First-principles data

We ran HSE06-D3(BJ)//r2SCAN+rVV10 on the reaction P (second layer) + Ge (top layer) → P (top layer) + Ge (second layer) (direct exchange between the top two layers; the two bonded atoms swap places directly, with no adatom or vacancy to help) on clean Si(001)-2×1, with its top layer of Ge (2.36 nm² cell) (remark: not checked against measurements) and found that its net energy change on reaction, ΔE is -0.12 eV.
When CHCHCHCHC(C)O* → CCHCHCHC(C)O* + H* on Ir(211) is calculated with RPBE//rev-vdW-DF2 (remark: not checked against measurements), the reaction energy for separately adsorbed reactants and products is -0.04 eV.
We ran ωB97M-V//r2SCAN+rVV10 on the reaction NH2* + benzotriazole → C6H4N3* + NH3 on amorphous Si3N4 with 4.3 NH2 and 4.3 NH per nm² (1.16 nm² cell) (remark: not checked against measurements; its edge-sharing tetrahedra may be unusually reactive; one patch of a glass that a learned potential made; the slab has a lower form) and found that its adsorbed-product state energy with respect to the isolated reactants is -0.71 eV, its reaction energy from the separated reactants to the separated products is -0.19 eV and its energy of desorption of the volatile product is 0.52 eV.
When the reaction O-H* + MoO2Cl2 → O-MoO2Cl* + HCl at a full inhibitor layer of 1,3-diisopropylimidazol-2-ylidene (bound by IiPr + H* → C9H17N2*; 0.7 per nm²) on amorphous SiO2 with 4.1 OH per nm² (1.45 nm² cell) is calculated with HSE06-D3(BJ)//r2SCAN+rVV10 (remark: not checked against measurements; one patch of a glass that a learned potential made; the slab has a lower form), the reaction energy from the separated reactants to the separated products is -0.90 eV.
When the reaction Si-O + HBr → Si-Br + H-O of one molecule with one Si-O bond in organosilica glass (SiCOH) with Si:CH3 = 3:2 (model composition Si₂₇C₁₈O₄₅H₅₄) (attack at the Si of one SiO4 unit, 1.61 Å bond taken as typical, leaving O shared by 2 Si with a bridging angle of 145°) is calculated with r2SCAN+rVV10 (remark: this method missed its lab check on reaction energies; the glass is a bond-switching model), the ΔE_rxn (vs. free molecule + empty glass, negative = favourable) is 0.57 eV.
We ran HSE06-D3(BJ)//r2SCAN+rVV10 on the reaction SiH2Cl* → SiHCl* + H* (decomposition of an adsorbed fragment; the group's H moves to a surface Si atom that is two bonds from its site, and its Si atom bonds to a surface Ge atom that is two bonds from its site) at the two atoms of one dimer (Si-SiH2Cl and Si-Cl) on otherwise bare Si₀.₅Ge₀.₅(001)-2×1 surface, biaxially strained by −2.0% to match the in-plane lattice of Si (lateral cell area of 2.36 nm²) (remark: not checked against measurements; a state with two lone dangling bonds may have a lower, spin-polarized form; one random arrangement of the alloy) and found that its net energy change on reaction, ΔE is -0.23 eV.
When the reaction Al(N(CH3)2)(CH3)2* → Al(N(CH3)2)(CH3)* + CH3* on Al/Sc-terminated Al3Sc(111) is calculated with r2SCAN+rVV10//rev-vdW-DF2 (remark: this method puts whole depositions too far uphill), the reaction energy for separately adsorbed reactants and products is -0.13 eV.
When the reaction [C2H3O2]* + Ru(tmm)(CO)3 → [C2H3O2]Ru(tmm)(CO)2* + CO (Ru(tmm)(CO)3 = tricarbonyl(trimethylenemethane)ruthenium) at a full inhibitor layer of acetic acid (bound by AcOH + OH* → C2H3O2* + H2O; 6.7 per nm²) on amorphous HfO₂ with 6.7 OH/nm² (slab cell with a surface area of 1.19 nm²) is calculated with ωB97M-V//r2SCAN+rVV10 (remark: not checked against measurements; one patch of a glass that a learned potential made), the adsorbed-product state energy with respect to the isolated reactants is 0.33 eV and the reaction energy from the separated reactants to the separated products is 0.59 eV.
When the reaction [C2H3O2]* + AlMe3 → Me* + [C2H3O2]AlMe2* (AlMe3 = trimethylaluminium) at a full inhibitor layer of acetic acid (bound by AcOH → C2H3O2* + ½ H2; 7.4 per nm²) on bare W(110) (1.48 nm² cell) is calculated with r2SCAN+rVV10 (remark: not checked against measurements), the adsorbed-product state energy with respect to the isolated reactants is 0.49 eV.
We ran RPBE//rev-vdW-DF2 on the reaction Ru(C6H6)* → Ru* + C6H6* on Ru(10-11) (remark: this method puts whole depositions too far uphill) and found that its reaction energy for separately adsorbed reactants and products is -0.44 eV.
We ran rev-vdW-DF2//r2SCAN+rVV10 on the etch step *Pt + *O → PtO(g) (the Pt is an adatom, and takes O from the terrace) on Pt(111) with 0.9×10¹⁴ O/cm² on its terrace (A = 1.07 nm² per surface cell) (remark: not checked against measurements; its electronic state is in doubt; the product is barely a minimum) and found that its energy of reaction to the adsorbed products, desorption energy not included is 0.45 eV.
When the reaction AsCl3(g) → AsCl2* + Cl* (dissociative adsorption; the two halves go to opposite ends of two neighbouring dimers) at whichever two nearby dimer atoms give the lowest path (bare Si and bare Si) on adsorbate-free Si(001)-(2×1) (lateral cell area of 2.36 nm²) is calculated with RPBE//r2SCAN+rVV10 (remark: not checked against measurements), the E(product, best site found) − E(separated reactants) is -2.11 eV.
We ran optB88-vdW//rev-vdW-DF2 on the reaction Ir(cyclo[C(CHCH3)CHCHCHCH])* → Ir* + cyclo[C(CHCH3)CHCHCHCH]* on Si-terminated IrSi(011) (axes b < a < c) (remark: this method puts whole depositions too far uphill) and found that its reaction energy for separately adsorbed reactants and products is 1.39 eV.
When the reaction O-H* + MoCl5 → O-MoCl4* + HCl at a full inhibitor layer of 1-octanethiol (bound by OctSH + OH* → C8H17S* + H2O; 4.5 per nm²) on amorphous Al₂O₃ with 7.2 OH/nm² (slab cell with a surface area of 1.11 nm²) is calculated with optB88-vdW//r2SCAN+rVV10 (remark: not checked against measurements; one patch of a glass that a learned potential made; the separated products may be too high; the slab has a lower form), the reaction energy from the separated reactants to the separated products is 0.61 eV.
We ran optB88-vdW//r2SCAN+rVV10 on the reaction O-H* + Hf(NO3)4 → O-Hf(NO3)3* + HNO3 on amorphous TiO₂ with 4.1 OH/nm² (slab cell with a surface area of 1.46 nm²) (remark: not checked against measurements; one patch of a glass that a learned potential made) and found that its adsorbed-product state energy with respect to the isolated reactants is -1.06 eV, its reaction energy from the separated reactants to the separated products is -0.24 eV and its energy of desorption of the volatile product is 0.82 eV.
We ran RPBE//rev-vdW-DF2 on the decomposition of chemisorbed or physisorbed CO₂ to surface-bound CO and O on N/Ti-terminated TiN(100) (remark: not checked against measurements) and found that its reaction energy for separately adsorbed reactants and products is -0.31 eV.
When the elementary step TiI₄* + AlH₃* → AlH₃I* + TiI₃* on Al-terminated Al₃Ti(110) is calculated with optB88-vdW//rev-vdW-DF2 (remark: this method puts whole depositions too far uphill), the reaction energy for separately adsorbed reactants and products is -0.06 eV.
We ran rev-vdW-DF2 on the reaction Mo((CH3)3CN)2(HN(CH3)2)(N(CH3)2)N* → Mo((CH3)3CN)2(N(CH3)2)N* + HN(CH3)2* on Mo/N-terminated β-Mo2N(001) (remark: this method puts whole depositions too far uphill; the program warned about an electronic state) and found that its reaction energy for separately adsorbed reactants and products is -1.49 eV.
We ran RPBE//rev-vdW-DF2 on the surface reaction BHOC(CF₃)(CHC(CF₃)(O))(ads) → hfac(ads) + BH(ads) on Cu(111) (hfac: hexafluoroacetylacetonate) (remark: not checked against measurements) and found that its reaction energy for separately adsorbed reactants and products is 0.12 eV.
When CCCC(a) → CCC(a) + C(a) on the molybdenum (110) surface is calculated with rev-vdW-DF2 (remark: not checked against measurements), the reaction energy for separately adsorbed reactants and products is -0.03 eV.
When the reaction Si-H* + SiMe3(NMe2) → Si-NMe2* + SiHMe3 (SiMe3(NMe2) = (dimethylamino)trimethylsilane) on 4H-SiC(0001), with one H on each top Si atom (0.98 nm² cell) is calculated with r2SCAN+rVV10 (remark: not checked against measurements; on the hexagonally stacked one of this polytype's two terraces), the adsorbed-product state energy with respect to the isolated reactants is 0.06 eV, the reaction energy from the separated reactants to the separated products is 0.35 eV and the energy of desorption of the volatile product is 0.30 eV.
When cyclo[CCCH₂CH₂CHCHCHCH₂]* + O* → cyclo[CCCH₂CH₂CCHCHCH₂]* + OH* on Rh(211) is calculated with RPBE//rev-vdW-DF2 (remark: not checked against measurements), the reaction energy for separately adsorbed reactants and products is 0.52 eV.
When the reaction [C2H5O]* + MoO2Cl2 → Cl* + [C2H5O]MoO2Cl at a full inhibitor layer of ethanol (bound by EtOH → C2H5O* + H*; 5.1 per nm²) on pristine C54-TiSi₂(001) (slab cell with a surface area of 1.57 nm²) is calculated with rev-vdW-DF2//r2SCAN+rVV10 (remark: not checked against measurements; other bonds change too; the slab has a lower form), the adsorbed-product state energy with respect to the isolated reactants is -0.48 eV and the reaction energy from the separated reactants to the separated products is -0.07 eV.
When the reaction 2 As (top layer) → As2(g) + a dimer vacancy (desorption of a group V dimer) at the two atoms of one dimer (bare As and bare As) on clean GaAs(001)(2×4)-β2 (for a top dimer in a 2.55 nm² periodic cell) is calculated with RPBE//r2SCAN+rVV10 (remark: not checked against measurements; for the first to leave a perfect terrace), the net reaction energy to the desorbed, separated products is 2.42 eV.
We ran rev-vdW-DF2//r2SCAN+rVV10 on the reaction SiMe3* → SiMe2* + Me* (further dissociation; following SiMe3(NMe2) → SiMe3* + NMe2*; the grafted Si is bonded to one Al of the surface) on bare Al(111) (1.10 nm² cell) (remark: not checked against measurements; the initial surface has a lower form) and found that its net energy change on reaction, ΔE is 0.04 eV.
We ran rev-vdW-DF2 on r2SCAN+rVV10 geometries on the reaction Si-N + NH3 → Si-NH2 + H-N of one molecule with one Si-N bond in Si-rich a-SiN:H with 13 at.% H (Si₅₂N₅₆H₁₆ model) (arithmetic mean across 3 typical bonds) (remark: the same calculation in r2SCAN+rVV10 missed its lab check on reaction energies; the glass is a bond-switching model; many such bonds gave no path; at some sites the attacked bond doesn't fully break; at some sites it includes a lasting rearrangement of the glass) and found that its ΔE_rxn (vs. free molecule + empty glass, negative = favourable) is 1.58 eV.
When the reaction Pt(MeCp)(CH3)3* → Pt(MeCp)(CH2)(CH3)2* + H* on Si-terminated PtSi(011) (axes b < a < c) is calculated with optB88-vdW//rev-vdW-DF2 (remark: this method puts whole depositions too far uphill), the reaction energy for separately adsorbed reactants and products is -1.80 eV.
We ran rev-vdW-DF2 on Mo(CO)₅(ads) → Mo(CO)₄(ads) + CO(ads) on hexagonal MoSi₂(101̄1) (Si termination) (remark: this method puts whole depositions too far uphill; the surface itself rearranges) and found that its reaction energy for separately adsorbed reactants and products is -0.66 eV.
When NH₂NH* → NH₂N* + H* on Ni(111) is calculated with r2SCAN+rVV10//rev-vdW-DF2 (remark: not checked against measurements), the reaction energy for separately adsorbed reactants and products is 0.06 eV.
When the reaction Co(CH2CHCH2)(CO)3* → Co(CH2CHCH2)(CO)2* + CO* on Co/Si-terminated CoSi(100) precovered with 3.8 CO per nm² (lateral cell area: 1.56 nm²) is calculated with RPBE//rev-vdW-DF2 (remark: this method puts whole depositions too far uphill; an adsorbed state may be short-lived), the reaction energy for separately adsorbed reactants and products is -2.22 eV.
We ran rev-vdW-DF2 on r2SCAN+rVV10 geometries on the reaction Si-CH3 + HF → Si-F + CH4 of one molecule with one Si-CH3 bond in organosilicate glass (SiCOH) with one methyl group to three Si (modelled as Si30C10O55H30) (at one 1.83 Å bond picked for a low transition state, with the attacked Si bonded to 3 O and 1 C, and the leaving C to 3 H and 1 Si at angles of 109°, 111° and 113° to the bond) (remark: the same calculation in r2SCAN+rVV10 missed its lab check on reaction energies; the glass is a bond-switching model) and found that its E_products − E_reactants (free molecule and empty glass as reactants, byproduct removed to the gas phase) is -1.35 eV.
When the reaction Cl* + H* → HCl(g) (recombinative desorption) at the two atoms of one dimer (Si-Cl and Si-H) on Si(001)-(2×1):H with one Sb atom in the nearest like top-layer position not directly bonded to the reaction site, which is itself not part of the H coverage (Sb site unoccupied by H, 2.36 nm² periodic cell) is calculated with r2SCAN+rVV10 (remark: not checked against measurements), the net reaction energy to the desorbed, separated products is 3.07 eV, the E_rxn, adsorbed final state, no desorption is 2.77 eV and the energy required to desorb the gaseous product is 0.31 eV.